At the r²SCAN with spin–orbit coupling level, CaMnIrSi2 (space group I-4m2) shows an orbital magnetic moment of iridium with spins along c of 0.050 μB and an orbital magnetic moment of iridium with spins along the a axis of 0.005 μB.

According to r²SCAN with spin–orbit coupling, Fe4Ni5 (space group I4/mmm) has an orbital magnetic moment of iron with spins along c of 0.056 μB and an orbital magnetic moment of iron with spins along the a axis of 0.055 μB.

According to r²SCAN with spin–orbit coupling, FeRh5In4 (space group P4/mmm) has an orbital magnetic moment of iron with spins along c of 0.063 μB and an orbital magnetic moment of iron with spins along the a axis of 0.053 μB.

According to r²SCAN with spin–orbit coupling, VMn2Ga5 (space group I4/mmm) has an orbital magnetic moment of manganese with spins along c of 0.016 μB and an orbital magnetic moment of manganese with spins along the a axis of 0.012 μB.

At the r²SCAN with spin–orbit coupling level, Sr2MnTiO6 (space group P4/mmm) shows an orbital magnetic moment of manganese with spins along c of -0.014 μB and an orbital magnetic moment of manganese with spins along the a axis of -0.015 μB.

According to r²SCAN with spin–orbit coupling, Co2RuIr2 (space group C2/m) has a m_orb(Ir) for M ∥ b of -0.012 μB, a μ_orb of Co (spins ∥ [0.19 0 1]) of 0.061 μB and a μ_orb of Ir (spins ∥ [0.19 0 1]) of -0.007 μB.

According to r²SCAN with spin–orbit coupling, AgMnSnSe4 (space group Imma) has an orbital magnetic moment of manganese with spins along c of 0.021 μB and an orbital magnetic moment of manganese with spins along the a axis of 0.014 μB.

At the r²SCAN with spin–orbit coupling level, ZrFe2Pd8 (space group C2/m) shows a m_orb(Fe) for M ∥ b of 0.058 μB, a μ_orb of Zr (spins ∥ [0.36 0 1]) of -0.004 μB and a μ_orb of Fe (spins ∥ [0.36 0 1]) of 0.064 μB.

At the r²SCAN with spin–orbit coupling level, Mn6Co5Zn (space group Cmmm) shows an orbital magnetic moment of zinc with spins along c of -0.004 μB and an orbital magnetic moment of zinc with spins along the a axis of -0.004 μB.

According to r²SCAN with spin–orbit coupling, MgMn2Ni9 (space group P4/mmm) has an orbital magnetic moment of manganese with spins along c of 0.013 μB and an orbital magnetic moment of manganese with spins along the a axis of 0.012 μB.

At the r²SCAN with spin–orbit coupling level, Na2FeH2F8 (space group C2/m) shows a μ_orb of Fe (spins ∥ [−0.78 0 1]) of -0.007 μB and a m_orb(Fe) for M ∥ b of 0.011 μB.

According to r²SCAN with spin–orbit coupling, MnCoB (space group Pnma) has a m_orb(Mn) for M ∥ b of 0.019 μB, a m_orb(B) for M ∥ b of -0.001 μB, an orbital magnetic moment of manganese with spins along the a axis of 0.013 μB and an orbital magnetic moment of boron with spins along the a axis of -0.002 μB.

At the r²SCAN with spin–orbit coupling level, Fe3PdAs8 (space group P2/m) shows a μ_orb of Pd (spins ∥ [0.41 0 1]) of 0.001 μB.

At the r²SCAN with spin–orbit coupling level, VFe5Ni6 (space group C2/m) shows a μ_orb of V (spins ∥ [0.12 0 1]) of -0.017 μB and a μ_orb of V (spins ∥ [1 0 −0.95]) of -0.019 μB.

At the r²SCAN with spin–orbit coupling level, KLiFe2P2 (space group P4mm) shows an orbital magnetic moment of iron with spins along c of 0.046 μB and a Fe orbital moment for magnetization along [110] of 0.054 μB.

According to r²SCAN with spin–orbit coupling, LaNi2Pd3 (space group P6/mmm) has an orbital magnetic moment of lanthanum with spins along c of -0.011 μB, an orbital magnetic moment of palladium with spins along c of 0.014 μB and an orbital magnetic moment of palladium with spins along the a axis of 0.015 μB.